ScAl7N8 (Cm), Ba on Sc's site, an ordered alloy, in the growth that favours it most, with chemical potentials relative to the elements of -0.48 eV for Ba and -3.33 eV for Sc / r2SCAN with HSE06 band edges (remark: the host itself is unstable; the chemical potentials are unsure; not converged with the cell's size; not checked against measurements) / ΔE_f(q = +2) with the Fermi energy at the VBM: 2.67 eV / ΔE_f(q = +1) with the Fermi energy at the VBM: 3.55 eV / ΔE_f(q = -1) with the Fermi energy at the VBM: 7.05 eV / defect formation energy with E_F halfway between the VBM and CBM: 4.38 eV
polar orthorhombic ZrO2, Ge_Zr, under the most favourable growth conditions for the dopant, Δμ_Ge = -3.51 eV and Δμ_Zr = -8.99 eV relative to the elemental phases / r2SCAN with HSE06 band edges + a polaron self-interaction correction (remark: not checked against measurements) / ΔE_f(q = +1) with the Fermi energy at the VBM: 0.57 eV
zinc blende GaAs (F-43m), W_Ga, under the most favourable growth conditions for the dopant, Δμ_W = 0 eV and Δμ_Ga = -0.75 eV relative to the elemental phases / r2SCAN with HSE06 band edges (remark: not checked against measurements) / ΔE_f(q = +3) with the Fermi energy at the VBM: 2.94 eV / ΔE_f(q = +2) with the Fermi energy at the VBM: 2.32 eV / ΔE_f(q = +1) with the Fermi energy at the VBM: 1.95 eV / ΔE_f(q = 0) with the Fermi energy at the VBM: 2.84 eV / ΔE_f(q = -1) with the Fermi energy at the VBM: 4.07 eV / defect formation energy with E_F halfway between the VBM and CBM: 2.62 eV
B-Ta2O5 (C2/c), interstitial As, in the growth that favours it most, with chemical potentials relative to the elements of 0 eV for As / r2SCAN with HSE06 band edges (remark: a lower state may be missing; an unsure finite-size correction; not checked against measurements) / ΔE_f(q = +5) with the Fermi energy at the VBM: -11.21 eV / ΔE_f(q = +4) with the Fermi energy at the VBM: -7.98 eV / defect formation energy with E_F halfway between the VBM and CBM: 0.64 eV
diamond-cubic Ge, O_Ge, under the most favourable growth conditions for the dopant, Δμ_O = -2.73 eV and Δμ_Ge = 0 eV relative to the elemental phases / r2SCAN with HSE06 band edges (remark: an unsure finite-size correction; not converged with the cell's size; not checked against measurements) / ΔE_f(q = -2) with the Fermi energy at the VBM: 3.99 eV
B4 ZnO, Au_Zn, under the most favourable growth conditions for the dopant, Δμ_Au = 0 eV and Δμ_Zn = -2.18 eV relative to the elemental phases / r2SCAN with HSE06 band edges (remark: not checked against measurements) / ΔE_f(q = +1) with the Fermi energy at the VBM: 2.04 eV / ΔE_f(q = 0) with the Fermi energy at the VBM: 2.87 eV / ΔE_f(q = -1) with the Fermi energy at the VBM: 4.52 eV / defect formation energy with E_F halfway between the VBM and CBM: 2.87 eV
Si2ON2 (Cmc21), B_i, using elemental reference phases for the atomic chemical potentials / DFT-HSE06 (remark: a lower state may be missing; not checked against measurements) / ΔE_f(q = -1) with the Fermi energy at the VBM: 7.90 eV / ΔE_f(q = -2) with the Fermi energy at the VBM: 13.24 eV / ΔE_f(q = -3) with the Fermi energy at the VBM: 19.17 eV
diamond cubic Si (Fd-3m), interstitial Fe, in the growth that favours it most, with chemical potentials relative to the elements of -0.84 eV for Fe / r2SCAN with HSE06 band edges (remark: a lower state may be missing; the defect may not keep this charge in a larger cell) / ΔE_f(q = -1) with the Fermi energy at the VBM: 3.95 eV
zinc blende InP, Ta_i, using elemental reference phases for the atomic chemical potentials / DFT-HSE06 (remark: a lower state may be missing; an unsure finite-size correction; a hybrid suits this metal reservoir poorly; not checked against measurements) / ΔE_f(q = +5) with the Fermi energy at the VBM: 0.78 eV
4H-SiC (P63mc), Mo_Si, Wyckoff site 2a, coordination number 4 with C ligands, mean distance 1.88 Å, optimal growth conditions for this dopant, elemental-referenced chemical potentials -0.3 eV (Mo) and -0.57 eV (Si) / r2SCAN with HSE06 band edges (remark: not checked against measurements) / ΔE_f(q = +2) with the Fermi energy at the VBM: 1.37 eV / ΔE_f(q = +1) with the Fermi energy at the VBM: 2.17 eV / ΔE_f(q = 0) with the Fermi energy at the VBM: 3.54 eV / ΔE_f(q = -1) with the Fermi energy at the VBM: 6.74 eV / ΔE_f(q = -2) with the Fermi energy at the VBM: 10.52 eV / defect formation energy with E_F halfway between the VBM and CBM: 3.54 eV
romarchite (SnO), Zn_Sn, under the most favourable growth conditions for the dopant, Δμ_Zn = -0.41 eV and Δμ_Sn = 0 eV relative to the elemental phases / r2SCAN+rVV10 with HSE06 band edges (remark: an unsure finite-size correction; not checked against measurements) / ΔE_f(q = 0) with the Fermi energy at the VBM: 0.82 eV / ΔE_f(q = -1) with the Fermi energy at the VBM: 1.58 eV / defect formation energy with E_F halfway between the VBM and CBM: 0.82 eV
ordered Hf0.5Zr0.5O2 (P-1), Si_Hf, ordered alloy, under the most favorable growth conditions for the defect, Δμ_Si = -7.11 eV and Δμ_Hf = -9.21 eV relative to the elemental phases / r2SCAN with HSE06 band edges (remark: not checked against measurements) / ΔE_f(q = +4) with the Fermi energy at the VBM: -0.16 eV / ΔE_f(q = +3) with the Fermi energy at the VBM: 0.23 eV / ΔE_f(q = +2) with the Fermi energy at the VBM: 0.74 eV / ΔE_f(q = 0) with the Fermi energy at the VBM: 2.69 eV / ΔE_f(q = -1) with the Fermi energy at the VBM: 7.28 eV / ΔE_f(q = -2) with the Fermi energy at the VBM: 12.16 eV